First-principles data

r2SCAN meta-GGA gives rubidium difluoroiodate (RbIO2F2) (Pca21, No. 29) an electron density-of-states effective mass of 2.7 mₑ, an effective density of states at the conduction band edge at 300 K of 1.1e+20 per cm³, an energy difference between the first and second conduction bands of 0.00 eV, a hole effective mass of 4.1 mₑ, an effective hole mass for density of states calculations of 10 mₑ and an effective density of states for holes at T = 300 K of 7.9e+20 per cm³.
r2SCAN meta-GGA predicts that MgCdO2 (I-42d) has an electron density-of-states effective mass of 0.28 mₑ, an effective density of states at the conduction band edge at 300 K of 3.7e+18 per cm³, an energy difference between the first and second conduction bands of 4.17 eV, a hole effective mass of 3.2 mₑ, an effective hole mass for density of states calculations of 4.1 mₑ and an effective density of states for holes at T = 300 K of 2.1e+20 per cm³.
r2SCAN meta-GGA gives Sr2ZnZrS5 (Cmc21, No. 36) an electron density-of-states effective mass of 1.1 mₑ, an effective density of states at the conduction band edge at 300 K of 3.1e+19 per cm³, an energy difference between the first and second conduction bands of 0.22 eV, a hole effective mass of 1.0 mₑ, an effective hole mass for density of states calculations of 1.1 mₑ and an effective density of states for holes at T = 300 K of 2.9e+19 per cm³.
r2SCAN meta-GGA predicts that LiRa2ReO6 (Fm-3m, No. 225) has an electron density-of-states effective mass of 2.2 mₑ, an effective density of states at the conduction band edge at 300 K of 8.4e+19 per cm³, an energy difference between the first and second conduction bands of 0.77 eV, a hole effective mass of 3.6 mₑ, an effective hole mass for density of states calculations of 15 mₑ and an effective density of states for holes at T = 300 K of 1.5e+21 per cm³.
r²SCAN+rVV10 gives CmTe2O5Br (I4/mmm) an electron density-of-states effective mass of 1.6 mₑ, an effective density of states at the conduction band edge at 300 K of 5.3e+19 per cm³, a ΔE to next CB (same spin) of 0.26 eV, a hole effective mass of 1.6 mₑ, an effective hole mass for density of states calculations of 7.7 mₑ and an effective density of states for holes at T = 300 K of 5.4e+20 per cm³.
r2SCAN meta-GGA gives Pm2P3N7 (C2/c, No. 15) an electron density-of-states effective mass of 1.2 mₑ, an effective density of states at the conduction band edge at 300 K of 3.5e+19 per cm³, an energy difference between the first and second conduction bands of 0.03 eV, a hole effective mass of 1.9 mₑ, an effective hole mass for density of states calculations of 2.0 mₑ and an effective density of states for holes at T = 300 K of 6.9e+19 per cm³.
r²SCAN+rVV10 gives K3ScP2 (Ibam, No. 72) an electron density-of-states effective mass of 0.63 mₑ, an effective density of states at the conduction band edge at 300 K of 1.2e+19 per cm³, an energy difference between the first and second conduction bands of 0.39 eV, a hole effective mass of 1.2 mₑ, an effective hole mass for density of states calculations of 1.9 mₑ and an effective density of states for holes at T = 300 K of 6.7e+19 per cm³.
r2SCAN meta-GGA predicts that LiNb3O8 (C2/c) has an electron density-of-states effective mass of 2.7 mₑ, an effective density of states at the conduction band edge at 300 K of 1.1e+20 per cm³, an energy difference between the first and second conduction bands of 0.13 eV, a hole effective mass of 2.9 mₑ, an effective hole mass for density of states calculations of 4.0 mₑ and an effective density of states for holes at T = 300 K of 2e+20 per cm³.
r2SCAN meta-GGA predicts that NaSbSeS (R3m) has an electron density-of-states effective mass of 0.34 mₑ, an effective density of states at the conduction band edge at 300 K of 4.9e+18 per cm³, an energy difference between the first and second conduction bands of 1.13 eV, a hole effective mass of 0.90 mₑ, an effective hole mass for density of states calculations of 5.7 mₑ and an effective density of states for holes at T = 300 K of 3.4e+20 per cm³.
r2SCAN meta-GGA gives KNaPrTaO5 (P4/nmm) an electron density-of-states effective mass of 0.96 mₑ, an effective density of states at the conduction band edge at 300 K of 2.3e+19 per cm³, an energy difference between the first and second conduction bands of 0.81 eV, a hole effective mass of 2.0 mₑ, an effective hole mass for density of states calculations of 3.4 mₑ and an effective density of states for holes at T = 300 K of 1.6e+20 per cm³.
r2SCAN meta-GGA gives Sm3FeAlS7 (P63, No. 173) an electron density-of-states effective mass of 7.0 mₑ, an effective density of states at the conduction band edge at 300 K of 4.6e+20 per cm³, a ΔE to next CB (same spin) of 0.20 eV, a hole effective mass of 4.3 mₑ, an effective hole mass for density of states calculations of 4.5 mₑ and an effective density of states for holes at T = 300 K of 2.4e+20 per cm³.
When SnSe (orthorhombic, distorted NaCl, Pnma) is measured, the hole mass is 0.15 m_e. r²SCAN+rVV10 predicts that tin(II) selenide (SnSe) (I4mm, No. 107) has an electron density-of-states effective mass of 1.2 mₑ, an effective density of states at the conduction band edge at 300 K of 3.5e+19 per cm³, an energy difference between the first and second conduction bands of 0.84 eV, a hole effective mass of 0.15 mₑ, an effective hole mass for density of states calculations of 1.0 mₑ and an effective density of states for holes at T = 300 K of 2.7e+19 per cm³.
r²SCAN+rVV10 predicts that Ca2HfSe4 (Pbam) has an electron density-of-states effective mass of 0.99 mₑ, an effective density of states at the conduction band edge at 300 K of 2.5e+19 per cm³, an energy difference between the first and second conduction bands of 0.00 eV, a hole effective mass of 0.77 mₑ, an effective hole mass for density of states calculations of 0.77 mₑ and an effective density of states for holes at T = 300 K of 1.7e+19 per cm³.
r²SCAN+rVV10 gives Rb2NaPaS4 (P2/m, No. 10) an electron density-of-states effective mass of 15 mₑ, an effective density of states at the conduction band edge at 300 K of 1.4e+21 per cm³, an energy difference between the first and second conduction bands of 0.02 eV, a hole effective mass of 2.1 mₑ, an effective hole mass for density of states calculations of 3.0 mₑ and an effective density of states for holes at T = 300 K of 1.3e+20 per cm³.
r²SCAN+rVV10 gives In2AlAs3 (I-4m2, No. 119) an electron density-of-states effective mass of 0.064 mₑ, an effective density of states at the conduction band edge at 300 K of 4e+17 per cm³, an energy difference between the first and second conduction bands of 1.10 eV, a hole effective mass of 0.39 mₑ, an effective hole mass for density of states calculations of 0.89 mₑ and an effective density of states for holes at T = 300 K of 2.1e+19 per cm³.
r2SCAN meta-GGA predicts that NbBO4 (I-4, No. 82) has an electron density-of-states effective mass of 7.9 mₑ, an effective density of states at the conduction band edge at 300 K of 5.6e+20 per cm³, an energy difference between the first and second conduction bands of 0.39 eV, a hole effective mass of 3.0 mₑ, an effective hole mass for density of states calculations of 11 mₑ and an effective density of states for holes at T = 300 K of 9.1e+20 per cm³.